{"formula": "3C-SiC", "sg": "F-43m", "case": "interstitial Cr, charge +1, 5 unpaired electrons, no free-carrier scattering, 1e20 defects/cm³", "xc": "HSE06 (partly with r2SCAN force constants) + T-matrix and Boltzmann transport", "remark": "the same calculation in r2SCAN missed its lab check on dopants that give free carriers; the defect's scattering is probably a little low; leaves out scattering by the defect's spin or reorientation; may not be converged in the phonon mesh", "lattice thermal conductivity at 300 K (free paths limited by boundaries to 20 nm) [W/(m K)]": 27.7, "lattice thermal conductivity at 300 K (free paths limited by boundaries to 100 nm) [W/(m K)]": 56.9, "lattice thermal conductivity at 300 K (free paths limited by boundaries to 1000 nm) [W/(m K)]": 100}